When LiInO2 (space group P-6m2) (at 4 GPa, started as P3m1) is calculated with DFT (PBEsol) (remark: doubtful: it includes the strain energy of another functional's geometry), the enthalpy with the P-6m2 phase taken as zero is 0.010 meV/atom.